DFT results

a-(B2O3)0.429(SiO2)0.429(ZrO2)0.143; r2SCAN with HSE06's shift (remark: a learned potential made the glass); calculated optical band gap (Tauc): 6.25 eV; refractive index at a wavelength of 633 nm: 1.529
a-Ge33Te17Se50 (at.%); r2SCAN with HSE06's shift (remark: a learned potential made the glass; this method failed a lab check: Tauc gap, between like materials); calculated optical band gap (Tauc): 1.10 eV
a-(TiO2)0.837(Nb2O5)0.163; r2SCAN with HSE06's shift (remark: a learned potential made the glass); calculated optical band gap (Tauc): 4.10 eV; refractive index at a wavelength of 633 nm: 2.344
a-(In2O3)0.34(SiO2)0.347(SnO2)0.264(Ga2O3)0.049; r2SCAN with HSE06's shift (remark: a learned potential made the glass); calculated optical band gap (Tauc): 2.89 eV; refractive index at a wavelength of 633 nm: 1.925